magnesium boron nitride (P4/mmm, No. 123), [001] axis strained uniaxially by +2.4%
functional: r2SCAN meta-GGA
strain energy Es: 4.897 meV/atom
axial stress under uniaxial loading (tensile positive): 6.062 GPa

ZrLaB4 (P6/mmm, No. 191)
functional: DFT-LDA
density of states within about 0.2 eV of the Fermi energy: 0.318 states/eV per atom
G_VRH: 176.6 GPa
Young's modulus E in the Hill approximation: 404.8 GPa
second-order elastic constant C11: 422.0 GPa
second-order elastic constant C12: 56.37 GPa
second-order elastic constant C13: 87.76 GPa

Mg3Zn3S2Te4 (P1)
functional: GGA-PBEsol
vt (polycrystal): 2.047 km s⁻¹
θD from the mean sound velocity: 228.1 K

SnCdSiO5 (C2/c, No. 15), [001] axis strained uniaxially by -0.8%
functional: r2SCAN meta-GGA
maximum first-shell Cd–neighbour separation r_max: 2.464 angstrom
avg. transverse strain εT: 0.097 %

Be2TeO (Cm)
functional: PET-OMAD-S (machine-learned potential)
G_VRH: 29.24 GPa
Young's modulus E in the Hill approximation: 74.14 GPa
frequency of the highest optical mode at Γ in the computed cell: 1005 cm-1
isotropic Poisson ratio (VRH): 0.268
polycrystalline longitudinal elastic wave velocity vl: 4.720 km s⁻¹
vt (polycrystal): 2.658 km s⁻¹

AlGaCdZnCa (C2, No. 5)
functional: rVV10
remark: doubtful: it includes the strain energy of another functional's geometry
alloy formation enthalpy from the Imm2 parent compounds CaZn2GaAl and CaCd2GaAl: 14.30 meV/atom

MoWV2 (Fm-3m, No. 225), keeping the Ta2WMo lattice
functional: PET-MAD-S 1.6 (machine-learned potential)
remark: without LO-TO splitting
highest-frequency Γ mode without LO–TO splitting: 205 cm-1

ZnV (P21/m, No. 11), keeping the VCu lattice
functional: HSE06 hybrid DFT
density of states within about 0.2 eV of the Fermi energy: 0.531 states/eV per atom

YCaNaF6 (P3, No. 143)
functional: WC
volume per atom: 12.0 Å3/atom

rhombohedral graphite (carbon) (R-3m, No. 166), [11-20] axis strained uniaxially by -1%
functional: r²SCAN+rVV10
strain energy Es: 2.984 meV/atom
axial stress under uniaxial loading (tensile positive): -11.04 GPa

PbHgSn4S2Te4 (Cm, No. 8)
functional: GGA-PBEsol
θD from the mean sound velocity: 158.0 K

Ga2MgSi2 (I4/mmm, No. 139), keeping the MgGa2Al2 lattice
functional: mBEEF
density of states within about 0.2 eV of the Fermi energy: 0.413 states/eV per atom

AlInBP3 (Cm, No. 8), [010] axis strained uniaxially by +1.2%
functional: GGA-PBEsol
maximum first-shell Al–neighbour separation r_max: 2.370 angstrom
avg. transverse strain εT: -0.229 %

antiperovskite Sc3InN (Pm-3m)
functional: GGA-PBEsol
lowest zone-center optical phonon frequency (negative if imaginary): 153.4 cm-1

ThCdLi2Te4 (P2/m, No. 10)
functional: MS0
remark: doubtful: it includes the strain energy of another functional's geometry
enthalpy of formation: -0.89 eV atom⁻¹

SiCN2 (Pmn21, No. 31), biaxially strained by +3% in the (001) plane
functional: GGA-PBEsol
remark: without LO-TO splitting
highest-frequency Γ mode without LO–TO splitting: 1127 cm-1

BaMg2In2 (I4/mmm)
functional: GGA-PBEsol
lowest zone-center optical phonon frequency (negative if imaginary): 65.78 cm-1

In3Ba2Ge (R-3m, No. 166)
functional: DFT-LDA
bulk modulus B0: 45 GPa

Sn2CaSe3 (Immm, No. 71)
functional: PET-OMAD-S (machine-learned potential)
volume per atom: 26.3 Å3/atom

trigonal barium disilicide (P-3m1, No. 164), P = 4 GPa
functional: OFR2
avg. Fermi velocity vF: 5.627 10⁵ m/s

Co2MoTa (Pmmm, No. 47)
functional: MS2
density of states within about 0.2 eV of the Fermi energy: 0.901 states/eV per atom

PtZnF4 (I-4)
functional: HSE06 hybrid DFT
calculated minimum direct energy gap: 2.890 eV

ZnCoTi (Cmcm, No. 63)
functional: GGA-PBEsol
volume per atom: 13.0 Å3/atom

ZnGaSnBi3 (C2)
functional: r²SCAN+SOC
volume per atom: 34.3 Å3/atom